First-principles data

alpha-quartz SiO2 [P3221], P on O's site, charge 0, spin 1/2, about C1 symmetry, nucleus: O with 2 Si at 1.61 to 1.62 Å, 3.01 Å from the atom with the most spin by DD-PBE0 on HSE06 geometries → ¹⁷O Fermi contact term -8.21 MHz, axial component of the ¹⁷O hyperfine tensor, (A∥ − A_iso)/2 -2.85 MHz, ¹⁷O NQCC -5.13 MHz, atomic spin population (Voronoi partitioning) 0.020 electrons
monoclinic hafnium(IV) oxide [P21/c, No. 14], Ta interstitial, charge -2, spin 1/2, about C1 symmetry, nucleus: O with 4 Hf at 2.16 to 2.25 Å, 3.06 Å from the atom with the most spin by r2SCAN on HSE06 geometries (remark: this charge is never the stable one; in a test radical the isotropic part was over 25% off the all-electron value) → ¹⁷O Fermi contact term -55.6 MHz, axial component of the ¹⁷O hyperfine tensor, (A∥ − A_iso)/2 -8.51 MHz